Q: What does HSE give for CaFO (space group C2/m) (+3.6% isotropic strain within the (001) plane)?
A: The distance from calcium to the furthest atom in its first coordination sphere is 2.494 Å and the lattice strain Δd/d0 of the (001) planes is -3.337 %.

Task: estimate the HSE result for Ca2N3PSnTi (space group Pm) (+1.2% isotropic strain within the (001) plane).
Answer: distance from calcium to the furthest atom in its first coordination sphere 2.820 Å and lattice strain Δd/d0 of the (001) planes -1.012 %